DFT results

Task: estimate the RPBE on r²SCAN geometries result for sodium diffusion via vacancies in dititanium nitride [P42/mnm] (Ti-substitutional, in a pair with V_Ti, rich limits at Δμ_i = 0 or zero vacancy formation energy, whichever is reached first, without other compounds) (remark: the same calculation in r2SCAN missed its lab check; diffusion in real samples may be far faster).
Answer: Ti-rich activation energy for diffusion via equilibrium vacancies 5.37 eV and N-rich activation energy for diffusion via equilibrium vacancies 3.60 eV

Q: What does B2GP-PLYP-D3(BJ)//ωB97X-D3(BJ) give for the gas-phase ion-pair formation e⁻ + SiI(NMe2)2 → SiI(NMe2)⁻ + NMe2⁺ (rearranged) + e⁻ (remark: not checked against measurements)?
A: The thermodynamic threshold (T = 0 K) is 7.15 eV.

Task: estimate the r²SCAN+rVV10//rev-vdW-DF2 result for Mo((CH3)3CN)2(N(CH3)2)2* → Mo((CH3)3CN)2(CH3NCH2)(N(CH3)2)* + H* on Mo(110) with 9.1 CO/nm² preadsorbed (periodic surface cell of 1.75 square nanometres) (remark: the same calculation in rev-vdW-DF2 missed its lab check on clean surfaces' barriers; any barrier to entering the layer is left out).
Answer: apparent activation barrier, referenced to the gas-phase reactant -0.91 eV

Q: What does LAK on r²SCAN geometries give for an O atom (bonded to 3 Ga; 3.12 Å from the defect) at interstitial H (charge +1; as a hydroxyl; nearest metals Ga at 2.5 Å, Ga at 2.5 Å, Ga at 2.7 Å, Ga at 2.9 Å and Ga at 3.1 Å) in a-Ga2O3 (remark: such values missed their lab check; a learned potential made the glass)?
A: The ¹⁷O quadrupole coupling constant (C_Q) is 5.53 MHz.

Q: What does r²SCAN+rVV10 give for the reaction Si-Si + HBr → Si-Br + H-Si of one molecule with one Si-Si bond in a-SiOₓ (x = 1.75, Si40O70 model) (local geometry of one site picked for a low-lying saddle point: 2.32 Å bond from the attacked Si (bound to 3 O, 1 Si) to the leaving Si (bound to 3 O, 1 Si, angles to the bond 104°, 114° and 115°)) (remark: barely checked against measurements; the glass is a bond-switching model; other bonds change too; probably about 0.2 eV too low, to judge by coupled cluster on molecules)?
A: The transition-state energy relative to the gas-phase molecule and pristine glass is 0.76 eV and the energy barrier relative to the most stable pre-reaction complex at the bond is 1.18 eV.

Q: What does PBEsol at r²SCAN's lattice give for the complex formed by a beryllium-on-gallium substitution and a fluorine interstitial defect in alpha-gallium mononitride (charge 0, C1 symmetry, local vibrational mode: the 2nd highest of 5) (remark: may lie within the host's longitudinal optical band)?
A: The mode frequency (harmonic) is 752 1/cm.

Task: estimate the r²SCAN+rVV10 with HSE06 band edges result for a lithium-on-gallium substitution in zinc-blende gallium(III) antimonide [F-43m] (remark: a further charge may be stable).
Answer: highest stable charge q 0.00 e and lowest thermodynamically stable charge state -2 e

Q: What does harmonic transition-state theory on optB88-vdW//rev-vdW-DF2 give for the loss of one F atom from adsorbed PF2 to the Co/Si-terminated CoSi2(110) surface, leaving PF* and F* (remark: the same calculation in rev-vdW-DF2 missed its lab check on barriers)?
A: The log10(k_1/s⁻¹), forward step, T = 200 °C is 7.4, the log10(k_1/s⁻¹), forward step, T = 300 °C is 8.4, the log10(k_1/s⁻¹), forward step, T = 400 °C is 9.2 and the log10 of the backward rate constant in site⁻¹ s⁻¹ at 300 °C and unit coverages is 2.4.